SnLiS2 (10-10) [R-3m, rhombohedral], 8.7 Å thick film by hybrid DFT (HSE06) => calculated energy gap 1.15 eV
Y2CdZnAs2O2 [P-4m2] by hybrid DFT (HSE06) => calculated energy gap 1.77 eV
Au2CsF7 [C2/c, monoclinic] by vdW-DF3-opt1 => calculated energy gap 2.05 eV
CsRbInBiI6 [F-43m] by mBJ => calculated energy gap 0.69 eV